[r2SCAN+rVV10] Cs2SrUSe4 [P2/m]: DOS effective mass m_d* of the conduction band = 5.1 m0, effective DOS N_c (T = 300 K) = 2.9e+20 cm^-3, CB1–CB2 separation within the CBM spin channel = 0.19 eV, effective mass of holes = 2.1 m0, effective hole mass for density of states calculations = 4.7 m0, valence band effective density of states N_v at room temperature = 2.5e+20 cm^-3
[r2SCAN+U] Mn2Ba2RbF11 [I4/mmm]: DOS effective mass m_d* of the conduction band = 7.1 m0, effective DOS N_c (T = 300 K) = 4.7e+20 cm^-3, CB1–CB2 separation within the CBM spin channel = 0.00 eV, effective mass of holes = 20 m0, effective hole mass for density of states calculations = 11 m0, valence band effective density of states N_v at room temperature = 8.8e+20 cm^-3
[DFT (r2SCAN)] HfCu4Se4 [I-42m]: DOS effective mass m_d* of the conduction band = 0.34 m0, effective DOS N_c (T = 300 K) = 5e+18 cm^-3, ΔE to next CB = 0.53 eV, effective mass of holes = 1.3 m0, effective hole mass for density of states calculations = 2.7 m0, valence band effective density of states N_v at room temperature = 1.1e+20 cm^-3
[r2SCAN+rVV10] CaSrCs2As2 [P-4m2]: DOS effective mass m_d* of the conduction band = 0.29 m0, effective DOS N_c (T = 300 K) = 4e+18 cm^-3, ΔE to next CB = 0.12 eV, effective mass of holes = 1.4 m0, effective hole mass for density of states calculations = 3.2 m0, valence band effective density of states N_v at room temperature = 1.5e+20 cm^-3
[r2SCAN+rVV10] HgBiKS3 [P21/m]: DOS effective mass m_d* of the conduction band = 1.1 m0, effective DOS N_c (T = 300 K) = 3e+19 cm^-3, ΔE to next CB = 0.24 eV, effective mass of holes = 1.3 m0, effective hole mass for density of states calculations = 4.8 m0, valence band effective density of states N_v at room temperature = 2.6e+20 cm^-3
[DFT (r2SCAN)] K2Ag2TeO6 [C2/m]: DOS effective mass m_d* of the conduction band = 12 m0, effective DOS N_c (T = 300 K) = 1e+21 cm^-3, CB1–CB2 separation within the CBM spin channel = 0.05 eV, effective mass of holes = 7.0 m0, effective hole mass for density of states calculations = 12 m0, valence band effective density of states N_v at room temperature = 1e+21 cm^-3
[r2SCAN+rVV10] In2NaRbBr6 [R3]: DOS effective mass m_d* of the conduction band = 1.3 m0, effective DOS N_c (T = 300 K) = 3.6e+19 cm^-3, ΔE to next CB = 2.23 eV, effective mass of holes = 1.7 m0, effective hole mass for density of states calculations = 6.4 m0, valence band effective density of states N_v at room temperature = 4.1e+20 cm^-3
[r2SCAN+rVV10] C16H10AuN6NaS6 [P21/c]: DOS effective mass m_d* of the conduction band = 9.4 m0, effective DOS N_c (T = 300 K) = 7.3e+20 cm^-3, ΔE to next CB = 0.00 eV, effective mass of holes = 3.6 m0, effective hole mass for density of states calculations = 3.2 m0, valence band effective density of states N_v at room temperature = 1.4e+20 cm^-3
[DFT (r2SCAN)] NpCuF6 [P-1]: DOS effective mass m_d* of the conduction band = 6.0 m0, effective DOS N_c (T = 300 K) = 3.7e+20 cm^-3, CB1–CB2 separation within the CBM spin channel = 1.01 eV, energy offset to the CBM of the other spin channel = 1.35 eV, effective mass of holes = 6.4 m0, effective hole mass for density of states calculations = 4.6 m0
[DFT (r2SCAN)] Ni2BaS3 [P41212]: DOS effective mass m_d* of the conduction band = 3.9 m0, effective DOS N_c (T = 300 K) = 1.9e+20 cm^-3, ΔE to next CB = 0.03 eV, effective mass of holes = 2.2 m0, effective hole mass for density of states calculations = 2.1 m0, valence band effective density of states N_v at room temperature = 7.5e+19 cm^-3
[r2SCAN+rVV10] CsPaSe2Cl [P21/m]: DOS effective mass m_d* of the conduction band = 11 m0, effective DOS N_c (T = 300 K) = 8.8e+20 cm^-3, CB1–CB2 separation within the CBM spin channel = 0.06 eV, effective hole mass for density of states calculations = 20 m0, valence band effective density of states N_v at room temperature = 2.3e+21 cm^-3, energy offset ΔE to the next same-spin valence band = 0.07 eV
[DFT (r2SCAN)] P3TeO9 [Cc]: DOS effective mass m_d* of the conduction band = 13 m0, effective DOS N_c (T = 300 K) = 1.2e+21 cm^-3, CB1–CB2 separation within the CBM spin channel = 0.00 eV, energy offset to the CBM of the other spin channel = 1.57 eV, effective mass of holes = 26 m0, effective hole mass for density of states calculations = 16 m0
[DFT (r2SCAN)] Al4CaSrO8 [Imm2]: DOS effective mass m_d* of the conduction band = 0.42 m0, effective DOS N_c (T = 300 K) = 6.9e+18 cm^-3, ΔE to next CB = 2.37 eV, effective mass of holes = 4.6 m0, effective hole mass for density of states calculations = 8.1 m0, valence band effective density of states N_v at room temperature = 5.8e+20 cm^-3
[DFT (r2SCAN)] Y3Si3O10F [P21/c]: DOS effective mass m_d* of the conduction band = 0.65 m0, effective DOS N_c (T = 300 K) = 1.3e+19 cm^-3, ΔE to next CB = 0.23 eV, effective mass of holes = 7.6 m0, effective hole mass for density of states calculations = 10 m0, valence band effective density of states N_v at room temperature = 8.2e+20 cm^-3
[DFT (r2SCAN)] Ga2BiCaO6 [R3]: DOS effective mass m_d* of the conduction band = 0.67 m0, effective DOS N_c (T = 300 K) = 1.4e+19 cm^-3, CB1–CB2 separation within the CBM spin channel = 3.96 eV, effective mass of holes = 6.7 m0, effective hole mass for density of states calculations = 20 m0, valence band effective density of states N_v at room temperature = 2.2e+21 cm^-3
[r2SCAN+rVV10] Pr3Au3Sb4 [I-43d]: DOS effective mass m_d* of the conduction band = 0.43 m0, effective DOS N_c (T = 300 K) = 7.2e+18 cm^-3, ΔE to next CB = 0.00 eV, effective mass of holes = 1.3 m0, effective hole mass for density of states calculations = 6.1 m0, valence band effective density of states N_v at room temperature = 3.7e+20 cm^-3